Within r2SCAN with semicore states, an In atom (bonded to 5 O at 2.09 to 2.16 Å) (the higher in coupling of 2 such) in In-Zn-O in the amorphous phase (In:Zn at. ratio 5:1) (quenched, defect-free, sample ID 4) (remark: such values missed their lab check, which had only other elements; a learned potential made the glass) is found to have a quadrupole coupling C_Q of ¹¹⁵In of 244 MHz.
Within r2SCAN on HSE06 geometries, Zr on Hf's site next to interstitial Cu in monoclinic HfO2 in P21/c (charge +2, spin 1/2, about C1 symmetry, nucleus: Cu with 4 O at 1.90 to 1.91 Å and 2 Hf at 2.55 Å, part of the defect and with the most spin) (remark: not checked against measurements) is found to have a quadrupole coupling eQVzz/h of ⁶³Cu of 8.27 MHz.
La/F co-substituted tetragonal Hf0.5Zr0.5O2 of space group P42/nmc, with La on 3.12% of cation sites and F on 1.56% of anion sites (no applied stress, one SQS realization with cell contents Zr16Hf15LaO63F) was studied in r2SCAN (remark: the same calculation in r2SCAN+rVV10 missed its lab check), where its energy relative to the polar Pca21 phase equals 51.4 meV per formula unit.
Within r2SCAN+rVV10, an F atom (bonded to W, and to Co of the surface; F-W 1.94 Å, F-surface Co 2.14 Å; one of 2 alike) of intact adsorbed WF6 on bare Co(0001) surface (at a coverage of 1.19/nm²) (remark: partly dissociated, with a bond stretched by over 18%) is found to have a height above the adsorbate-free surface's top heavy atom of 2.2 Å.
Within LAK on r2SCAN geometries, an In atom (bonded to 5 O; 3.69 Å from the defect) at interstitial H (charge -1; as H on metal; nearest metals Zn at 1.9 Å, Ga at 2.0 Å, In at 2.1 Å, In at 3.1 Å and In at 3.1 Å) in amorphous In-Ga-Zn oxide (In:Ga:Zn = 10:1:1) (remark: such values missed their lab check, which had only other elements; a learned potential made the glass; usually not the lowest form at this charge) is found to have a quadrupole coupling C_Q of ¹¹⁵In of 145 MHz.
A complex of a Sc-on-Al substitution and a N vacancy defect in wurtzite aluminium nitride (charge +2, spin 1/2, about Cs symmetry, nucleus: Al with 3 N at 1.82 to 1.84 Å, 3.43 Å from the atom with the most spin) was studied in HSE06, where its quadrupole coupling eQVzz/h of ²⁷Al equals 25.8 MHz, its field-gradient asymmetry η equals 0.11, its net spin on the atom (in its Voronoi cell) equals 0.059 electrons, its net s spin on the atom (in its PAW sphere) equals -0.001 electrons, its net p spin on the atom (in its PAW sphere) equals 0.002 electrons and its net d spin on the atom (in its PAW sphere) equals 0.003 electrons.
Within r2SCAN molecular dynamics, the recoil ejection of Al(OH) from the surface of amorphous Al2O3 with surface OH, after rearrangement (surface-normal impulse toward the vacuum on all of Al(OH), linked to the slab by 3 Al–O bonds, its Al located 1.63 Å below the uppermost atom, 1.11 nm² cell at 0 K) (remark: not checked against measurements; a learned potential made the glass) is found to have an outward kinetic energy left to the Al(OH)2 once it has escaped (estimated after a recoil of 17.14 eV) of 1.21 eV.
Within HSE06, an Ir-on-In substitution in bixbyite diindium trioxide (In site surrounded by 6 O atoms averaging 2.18 Å away, m_tot(q = +2) = 2 μB, m_tot(q = +1) = 1 μB) (remark: such values missed their lab check) is found to have a relaxation energy (charge +2, from the geometry of charge +1) of 0.72 eV, a Huang Rhys factor (charge +2, from the geometry of charge +1) of 16, an effective phonon energy (charge +2, along the +2/+1 configuration coordinate) of 40 meV, a relaxation energy (charge +1, from the geometry of charge +2) of 0.81 eV, a Huang Rhys factor (charge +1, from the geometry of charge +2) of 17 and an effective phonon energy (charge +1, along the +2/+1 configuration coordinate) of 41 meV.
Ca diffusion by exchange with a vacancy in titanium monosilicide in Pnma (replacing silicon, paired with a silicon vacancy, with b < c < a) was studied in optB86b-vdW on r2SCAN geometries (remark: not checked against measurements; the host rearranges differently round the pair and the lone vacancy; in the lowest pair an atom of Ti has filled the Si vacancy and left its own site empty), where its solute-vacancy binding energy (positive if they attract) equals 1.75 eV.
an Co atom dissolved interstitially in amorphous SnO2 (+3 charge state, Fermi level at the middle of the gap, averaged over supercells using the most stable site in each) was studied in r2SCAN (remark: not checked against measurements; a learned potential made the glass), where its solution energy (against bulk Co) equals -2.74 eV and its solution energy (against a free Co atom) equals -7.37 eV.
An O atom (bonded to 1 In and 2 Ga; 3.83 Å from the defect) at an O vacancy (charge 0; the missing O was bonded to 3 Ga; nearest metals Ga at 1.9 Å, Ga at 2.2 Å, Ga at 2.4 Å, Ga at 2.6 Å and Ga at 3.9 Å) in amorphous In-Ga oxide (In:Ga = 1:5) was studied in r2SCAN (remark: such values missed their lab check; a learned potential made the glass), where its quadrupole coupling C_Q of ¹⁷O equals 4.84 MHz and its field-gradient asymmetry η equals 0.54.
wurtzite CdS (P63mc) with In on 1.39% of the Cd sites (2.8×10²⁰ cm⁻³) (periodic array of neutral dopants, at the undoped r2SCAN+rVV10 lattice, no spin-orbit coupling) was studied in TASK on r2SCAN geometries (remark: the same calculation in HSE06 missed its lab check), where its optical effective mass along c (undoped host with as many electrons in rigid bands) equals 0.306 m_e and its optical effective mass perpendicular to c (undoped host with as many electrons in rigid bands) equals 0.346 m_e.
Within r2SCAN, Zn on Ga's site next to a vacancy of Ga in wurtzite GaN in P63mc (net spin 0 μB at charge 0 and 1 μB at charge -1, in a metastable form at charge -1) (remark: the same atoms are lower as another defect) is found to have a mass-weighted displacement ΔQ between the charge states (0/-1) of 2.14 amu^½ Å and a largest displacement of an atom between the charge states (0/-1) of 0.12 Å.
Within LAK on r2SCAN geometries, an O atom (bonded to 2 Ga and 1 Zn at 1.84 to 1.93 Å) in amorphous multicomponent oxide with In, Ga and Zn cations in a mole ratio of 1:3:6 (quenched, defect-free, sample ID 7) (remark: such values missed their lab check; a learned potential made the glass) is found to have a quadrupole coupling C_Q of ¹⁷O of 5.58 MHz.
Within r2SCAN, Mo segregated at the Σ9 (114)[1-10] symmetric tilt grain boundary in fcc Rh (1 solute atom per 1.23 nm²) (remark: this method missed its lab check) is found to have a segregation energy from a substitutional site in bulk Rh (negative if bound) (most stable site) of -0.22 eV.
Within optB88-vdW//rev-vdW-DF2, atomic H adsorbed on Mo(321) precovered with 2.4 (Cp) per nm² (1.67 nm² cell) (remark: the same calculation in rev-vdW-DF2 missed its lab check on clean surfaces; the layer has a lower arrangement that the search missed) is found to have a formation energy (against H2(g)) of -0.66 eV.